Calculated properties

Crystal  Symmetry  Case  Method  Remark  Result
a-Si3N4 with 4.3 NH2/nm² and 4.3 NH/nm²  -  reaction N-H* + Hf(NMe2)4 → N-Hf(NMe2)3* + HNMe2 (Hf(NMe2)4 = tetrakis(dimethylamido)hafnium) at a full inhibitor layer of 2,2,6,6-tetramethyl-3,5-heptanedione (enol) (bound by Hthd + NH2* → C11H19O2* + NH3; 1.7 per nm²), cell footprint 1.16 nm², gas pressure set to 10 Pa  transition-state theory on ωB97M-V//r²SCAN+rVV10  not checked against measurements; from a constrained structure, not a true saddle; its edge-sharing tetrahedra may be unusually reactive; one patch of a glass that a learned potential made; the slab has a lower form; with estimated vibrations  Arrhenius activation energy of the surface reaction starting from the adsorbed state at 250 °C 5.91 eV; log10[k(250 °C)/s⁻¹] for the adsorbed precursor state reacting -48.4; log10 of the reaction probability per impingement at T = 250 °C -60.9
an O vacancy near the interface of SiO2 on the polar faces of Al0.25Ga0.75N  -  1.0 Å into the amorphous SiO2 from interface 1, the metal face, (0001), of Al0.25Ga0.75N against SiO2, total charge 0, reaction: the O vacancy + H2 → 2 H on its cations  r²SCAN + transition-state theory with a kT/h prefactor  one path at one site in one model; the reactants have a lower arrangement; not checked against measurements  log10(k_f/s⁻¹) with zero-point energy correction at 125 °C 8.3; log10(k_f/s⁻¹) with zero-point energy correction at 400 °C 10.4
amorphous InGaZnO4 with a surface OH density of 6.9 nm⁻²  -  N atom (bonded to 2 H and N; accepting an H bond from O) of intact adsorbed N2H4, θ = 0.86 nm⁻²  r²SCAN ΔSCF on r²SCAN+rVV10 geometries  its lab check passed, but had no case like this; one small patch, and a learned potential made the glass; the surface is metastable, as it has a lower form  N 1s XPS binding energy referred to the vacuum level of the surface before adsorption and calibrated to a single measured peak 404.84 eV
InMe3 adsorbed on Si0.5Ge0.5(100)-(2×1), with one Cl on each dimer atom  -  undissociated, 0.82 molecules/nm²  RPBE-D3//r²SCAN+rVV10  not checked against measurements; partly dissociated, with a bond stretched by over 18%; one random arrangement of the alloy; at best metastable, as a reacted form is lower in r2SCAN+rVV10; a bond of the surface opens  adsorption energy (negative if bound) -0.22 eV
m-hafnia  -  point defect Mg_Hf, μ_tot(q = -1) = 1 μB, μ_tot(q = -2) = 0 μB  r2SCAN  one charge is never the lowest (negative U)  offset ΔQ of the potential energy curve minima for charge states -1 and -2 2.43 amu^½ Å; peak atomic displacement for the -1/-2 charge-state pair 0.13 Å
aqueous cleavage of the Si-H bond of Si(OSiH3)(SiH3)(OH)-H (a cluster model of silicon with oxygen) by F⁻  -  explicit solvation by 3 further H2O, 1 mol dm⁻³ etchant, by an associative mechanism  ωB97M-V/C-PCM//B3LYP-D4  this method missed its lab check; the change with temperature is unreliable  log10 of the Eyring rate constant per bond (s⁻¹) at 80 °C and 1 M etchant 2.4
α-cristobalite SiO2(101) with 4.9 single silanols per nm²  -  gain peak (mostly the bend of OH bonded to Mo and Si) in the infrared difference spectrum (after less before, reacting groups only, field normal to the surface, 20 cm-1 line width) of the step Mo(CO)6 → Mo(CO)5* + CO, 1.6 nm² cell  r²SCAN+rVV10  such values missed their lab check in r2SCAN+rVV10; the product may have lower forms  harmonic frequency ω 1129 1/cm
a 4-layer stack of MoSe2 in AbA CaC AcA CbC stacking  -  sites lettered from the bottom, anions in capitals  r²SCAN+rVV10  not checked against measurements  binding energy per interface between layers 21.84 meV/Å²; change in electrostatic potential from the bottom vacuum to the top vacuum 0.0 mV; out-of-plane 2D polarisation (positive upwards) 0.000 pC/m
bare W(110) slab  -  reaction MoO2Cl2 → MoO2Cl* + Cl* at a full inhibitor layer of dichlorodimethylsilane (bound by SiMe2Cl2 → SiC2H6* + 2 Cl*; 2.0 per nm²), surface cell area 1.48 nm²  optB88-vdW//r²SCAN+rVV10  not checked against measurements; the inhibitors move aside, over an unknown barrier  ΔE‡ relative to the separated reactants -2.61 eV; barrier height measured from the adsorbed state 0.06 eV; reaction energy with the products still adsorbed, referenced to the separated reactants -3.25 eV
polar orthorhombic (Pca21) ZrO2 with Ba on 3.12% of the cation sites and compensating vacancies on 1.56% of the O sites  -  (001) layer biaxially strained by -2%, one Zr31BaO63 quasirandom cell, no configurational averaging  r2SCAN  not checked against measurements  a 5.202 Å; cell length b 4.973 Å; lattice constant c 5.192 Å
LiPd  P-6m2  r2SCAN structure  PBEsol + Boltzmann transport with a constant mean free path  the same calculation in r2SCAN missed its lab check; so anisotropic that a polycrystal's value can lie far from the mean  ordinary low-field Hall coefficient R_H for B ∥ a at 295 K (negative for electrons) -2.13 ×10⁻¹⁰ m³/C; 295 K low-field ordinary Hall coefficient (B along c, electrons negative, holes positive) 0.778 ×10⁻¹⁰ m³/C; ordinary R_H at 295 K (low-field limit, directional average, negative if electron-like) -1.16 ×10⁻¹⁰ m³/C
NH2 adsorbed on bare Si(100), with buckled dimers (p(2×2))  -  coverage 0.85 per nm², intact  r²SCAN+rVV10 in VASP  this method missed its lab check  adsorption energy (negative if bound) -3.74 eV
tetragonal BTO  -  point defect Zn_i  r²SCAN with HSE06 band edges + a hydrogenic model with r²SCAN's band mass  the perfect host is probably unstable at 0 K; a lower state may be missing; the host's gap is unsure  ε(+/2+) − E_v 3.30 eV; E_c − ε(+/2+) 0.00 eV; ε(0/+) − E_v 3.31 eV; E_c − ε(0/+) 0.00 eV
isolated neutral Sr–Xe atom pair  -  μ < 0 if Xe is δ−, lowest-energy electronic solution found  scalar-relativistic r²SCAN  -  dipole moment μ at an interatomic distance of 1.4 Å 0.39 D; dipole moment μ at an interatomic distance of 1.5 Å -0.65 D; dipole moment μ at an interatomic distance of 1.6 Å -1.44 D; dipole moment μ at an interatomic distance of 1.8 Å -0.92 D; dipole moment μ at an interatomic distance of 2 Å 0.08 D; dipole moment μ at an interatomic distance of 2.2 Å 1.34 D
amorphous oxide of In and Ga in the atomic ratio 3:1  -  O vacancy (charge +1; the missing O was bonded to 2 In and 1 Ga; nearest metals Ga at 2.0 Å, In at 2.3 Å, In at 2.4 Å, Ga at 2.9 Å and In at 3.5 Å)  r2SCAN  not checked against measurements; a learned potential made the glass; it may ionize in a larger cell; this form is never the stable one in HSE06  rms EPR linewidth ΔB_rms (whole pattern, In, Ga and H hyperfine structure) 85.7 mT; rms EPR linewidth ΔB_rms (whole pattern, In, Ga and H hyperfine structure, top-contributing nucleus left out) 70.0 mT; PR_spin (fraction of cell, ≈180 atoms) 0.102
aluminum nitride (AlN)  P6_3mc, hexagonal  hexagonal wurtzite, stretched by the same strain along both axes in (10-10), thickness unconstrained  r2SCAN  -  mean in-plane Cauchy stress at a biaxial strain of 0.8% 3.41 GPa; mean in-plane Cauchy stress at a biaxial strain of 2% 8.29 GPa; mean in-plane Cauchy stress at a biaxial strain of 4% 15.8 GPa; mean in-plane Cauchy stress at a biaxial strain of 6% 22.5 GPa; mean in-plane Cauchy stress at a biaxial strain of 8% 28.1 GPa; mean in-plane Cauchy stress at a biaxial strain of 10% 32.9 GPa
amorphous oxide of Ga and Zn in the atomic ratio 2:1  -  Ga atom (bonded to 4 O; 3.74 Å from the defect) at an O vacancy holding one H (charge -1; as H on metal; the missing O was bonded to 3 Ga; nearest metals Ga at 1.4 Å, Ga at 1.6 Å, Ga at 2.2 Å, Ga at 3.4 Å and Zn at 3.4 Å)  r2SCAN  such values missed their lab check; a learned potential made the glass; metals trap two of the electrons, and in HSE06 such forms are almost never as stable as charge +1  ⁷¹Ga quadrupole coupling C_Q (eQV_zz/h) 9.9 MHz; quadrupolar asymmetry parameter η_Q 0.29
surface reaction CH3CH2CHC_ads → CH3CHCHC_ads + H_ads on NiSi(010) terminated by both Ni and Si atoms (axis convention b < a < c)  -  -  harmonic transition-state theory on rev-vdW-DF2  this method missed its lab check on barriers  decadic logarithm of the forward rate coefficient in s⁻¹ at 200 °C 6.4; decadic logarithm of the forward rate coefficient in s⁻¹ at 300 °C 7.6; decadic logarithm of the forward rate coefficient in s⁻¹ at 400 °C 8.5; base-10 logarithm of the per-site reverse rate constant in s⁻¹ at 300 °C and unit coverages 5.2
free-standing α-Al2O3(10-10) thin film (corundum, R-3c, 12 cation layers)  -  Miller indices referred to a 4.8 × 4.8 × 13.0 Å cell, 9 H2O adsorbed per 62 Å² surface cell on each side  PBEsol on r²SCAN+rVV10 geometries  the same calculation in r2SCAN+rVV10 missed its lab check  γ_surf (mean of both faces, relative to the crystal and free H2O at 0 K) -0.92 J/m2; total-energy change on adsorption per H2O added to the pristine slab (negative if stabilizing) -1.372 eV
cobalt monosilicide (CoSi)  P2_13, cubic  point defect Rh_Si  r²SCAN + defect scattering theory  not checked against measurements; only the initial slope, as a whole at.% may add far less; may not be converged with the cell's size; it's magnetic in only some functionals  Δρ_0/c in the dilute limit 1120 μΩ cm per at.%
BH3 adsorbed on the clean C54 TiSi2(001) surface  -  undissociated, 0.64 molecules/nm²  RPBE  not checked against measurements; the thin slab distorts; counts from the monomer, though the vapour can be largely dimers; the surface is metastable, as it has a lower form; a bond of the surface opens  adsorption energy (negative if bound) -1.70 eV
gaseous IrO(OH)2⁺  -  singlet, cation of: dihydroxooxoiridium  ωB97X-D3(BJ)  -  center-to-ligand d_min(Ir–O) 1.623 Å; longest Ir(center)–O(ligand) distance 1.807 Å; smallest O–Ir–O valence angle 109 degrees; largest angle subtended at Ir by two O atoms 126 degrees
Ru(0001) with adsorbed CH2CHOH  -  -  rev-vdW-DF2  -  ΔZPE of adsorption -0.01 eV; adsorbate net charge from Bader charge analysis -0.28 e; adsorption-induced work function change at a coverage of one adsorbate per 1.02 nm² -0.74 eV; highest harmonic wavenumber of the adsorbate 3496 1/cm
ordered Sc0.125Al0.875N  Cm, monoclinic  point defect Si_Sc, atomically ordered alloy, each species in equilibrium with its pure elemental phase  HSE06  a lower state may be missing; a hybrid suits this metal reservoir poorly; not checked against measurements  ΔH_f (E_F = E_VBM + E_g/2) 0.08 eV; stable charge state q at midgap E_F 1 e; formation energy (charge +1, Fermi level at VBM) -2.61 eV
the reaction MoF6* → MoF5* + F* on Mo(110) precovered with 5.3 H per nm²  -  1.12 nm² cell  harmonic transition-state theory on optB88-vdW//rev-vdW-DF2  the same calculation in rev-vdW-DF2 missed its lab check on clean surfaces' barriers; any barrier to entering the layer is left out; DFT didn't follow the whole path; the saddle is mainly another motion than the bond's breaking; may be too fast, as any rise to the separated fragments isn't counted; further bonds break past the saddle  log10(s_r) at 300 °C, with s_r the reactive sticking coefficient without blocking by the layer 0.0
amorphous In-Ga-Zn-O (In:Ga:Zn = 1:3:6)  -  O atom (bonded to 4 Zn; 3.08 Å from the defect) at interstitial H (charge -1; as a hydroxyl; nearest metals Zn at 2.4 Å, Zn at 2.7 Å, In at 2.7 Å, In at 2.7 Å and In at 2.8 Å)  r2SCAN  not checked against measurements; a learned potential made the glass; metals trap two of the electrons, and in HSE06 such forms are almost never as stable as charge +1; includes a lasting rearrangement of the glass; without the cell's charged background, about 0.2 eV higher per unit of positive charge; with the core hole its sign may differ  initial-state contribution to the O 1s binding energy shift from the average over O atoms in the defect-free film 0.43 eV; O 1s binding energy shift in the initial-state approximation, relative to the same atom without the defect 0.39 eV
bare Cu(111) slab  -  reaction MoCl5 → MoCl4* + Cl* at a full inhibitor layer of 3-hexyne (bound by hexyne → C6H9* + ½ H2; 2.7 per nm²), less one molecule per cell,, surface cell area 1.48 nm²  r²SCAN+rVV10  an unconfirmed saddle; the inhibitors move aside, over an unknown barrier  reacting Mo···Cl separation at the transition state 3.11 Å; reacting Cl···Cu separation at the transition state 2.52 Å
Hf_Si in NbSi2(10-12) (Si termination, depth 1.9 Å)  -  -  RPBE on rescaled rev-vdW-DF2 geometries  the same calculation in rev-vdW-DF2 missed its lab check on pure metals  substitution energy of Hf for Si relative to bulk Hf and bulk Si 1.62 eV; impurity segregation energy, E(this site) − E(same site type 4.1 Å deep) 0.10 eV
reaction Mo(N(CH3)2)* → Mo(CH3NCH2)* + H* on Si-terminated hexagonal MoSi2(10-11)  -  -  rev-vdW-DF2  the surface itself rearranges; the barrier may be too low, as DFT didn't follow the whole path  transition-state C–H bond length for the bond being broken 1.63 Å; ν_imag of the transition state (magnitude, slab frozen) 730 1/cm; Bader charge on the adsorbate in the transition state (net) 0.25 e; ΔZPE‡ (forward) -0.16 eV
4H-SiC(11-20) surface with all other sites capped by H  -  band of the Si-H stretch of SiH3 bonded to C (mixed with the Si-H stretch of SiH bonded to three C; the lower in wavenumber of 2 such; 2 modes per cell) at the reacting site after the step SiH4(g) → SiH3* + H* (at two bonded surface atoms (bare Si and bare C)), 1.1 nm² surface cell  PBEsol  not checked against measurements; the product may have lower forms  surface-normal component of the infrared intensity per cell 57 km/mol
the gas-phase dissociative ionization e⁻ + GaH2Cl → GaHCl + H⁺ + 2 e⁻  -  -  CCSD(T)//ωB97X-D3(BJ)  not checked against measurements  0 K thermochemical limit for the reaction 16.96 eV
isolated neutral V–Cs atom pair  -  lowest electronic state found, relative to the separated-atom limit  scalar-relativistic ωB97M-V  not checked against measurements  interaction potential at an internuclear distance of 0.3 Å 7973.8 eV; interaction potential at an internuclear distance of 0.35 Å 5395.7 eV; interaction potential at an internuclear distance of 0.4 Å 3807.6 eV; interaction potential at an internuclear distance of 0.45 Å 2762.2 eV; interaction potential at an internuclear distance of 0.5 Å 2012.7 eV; interaction potential at an internuclear distance of 0.6 Å 1097.6 eV